WGe [P213], -4.5% uniaxial strain along [111], other dimensions held by MS-B86bl => density of states within about 0.2 eV of the Fermi level 0.578 states/eV per atom
ScTiInAl [I4/mmm], on the lattice of ZrScInAl by r2SCAN => density of states within about 0.2 eV of the Fermi level 0.433 states/eV per atom, spin polarisation near the Fermi level 28.84 %, largest spin moment on one atom 1.351 μB
Hf₄RhAg [P4/mmm] by HSE06 => density of states within about 0.2 eV of the Fermi level 0.416 states/eV per atom
HfRh₂Zn [Fm3̄m], on the lattice of HfAu2Zn by MS0 => density of states within about 0.2 eV of the Fermi level 0.204 states/eV per atom, mean Fermi velocity 4.327 10⁵ m/s
PtIn2 [Fm-3m], +0.75% uniaxial strain along [110] by PBEsol => density of states within about 0.2 eV of the Fermi level 0.378 states/eV per atom, mean Fermi velocity 11.38 10⁵ m/s, energy relative to the unstrained cell 0.365 meV/atom, uniaxial stress, positive in tension 0.693 GPa
Fe₂Pd₄CuPt [Cmmm], at 8 GPa by AM05 => density of states within about 0.2 eV of the Fermi level 0.702 states/eV per atom, spin polarisation near the Fermi level -37.73 %, largest spin moment on one atom 3.158 μB
BaCaAuGa [R3m], on the lattice of BaCaIrGa by r2SCAN+SOC => density of states within about 0.2 eV of the Fermi level 0.803 states/eV per atom
ordered Sn₀.₅Ge₂.₅C [Cmm2] by HSE06 => density of states within about 0.2 eV of the Fermi level 0.056 states/eV per atom
BaAu₅ [F4̄3m] by r2SCAN+rVV10 => density of states within about 0.2 eV of the Fermi level 0.446 states/eV per atom
Ta3Nb5Pt2 [Amm2] by r2SCAN+SOC => density of states within about 0.2 eV of the Fermi level 1.041 states/eV per atom
Ta₂MoGa [P4/mmm] by r2SCAN => density of states within about 0.2 eV of the Fermi level 0.558 states/eV per atom, Drude plasma energy (mean over directions) 4.372 eV, Drude plasma energy (in the basal plane) 4.540 eV, Drude plasma energy (along c) 4.016 eV, resistivity times mean free path, ρλ (mean over directions) 12.33 10⁻¹⁶ Ω m², resistivity times mean free path, ρλ (in the basal plane) 11.80 10⁻¹⁶ Ω m²
AuAgIn [F4̄3m] by rSCAN => density of states within about 0.2 eV of the Fermi level 0.386 states/eV per atom, mean Fermi velocity 11.37 10⁵ m/s
Hf₂GaPb₃ [P4̄m2], at 3 GPa by LDA => density of states within about 0.2 eV of the Fermi level 0.641 states/eV per atom
Ba2SbO6 [Fm-3m] by r2SCAN (remark: doubtful: a missing or small moment may come from starting with too little spin, or none) => density of states within about 0.2 eV of the Fermi level 1.416 states/eV per atom
HfTaC₂ [Pmmn] by HSE06 => density of states within about 0.2 eV of the Fermi level 0.202 states/eV per atom
Mn₂CoAl [P4mm] by HSE06 (remark: doubtful: it relaxed to a cell whose proportions differ from the given one's by over 8%) => density of states within about 0.2 eV of the Fermi level 0.280 states/eV per atom, spin polarisation near the Fermi level -11.55 %, largest spin moment on one atom 4.397 μB